Computed values

When tetragonal K4Li4SeSTe2 [I4mm, No. 107] is calculated with GGA-PBEsol, the relative permittivity εr (electronic contribution, averaged over directions) is 4.295, the direction-averaged n(0) is 2.073 and the optical anisotropy Δn (ne − no) is -0.061.
When monoclinic CaMg7SeSTe6 [Pm, No. 6] is calculated with r²SCAN, the relative permittivity εr (electronic contribution, averaged over directions) is 4.706 and the direction-averaged n(0) is 2.169.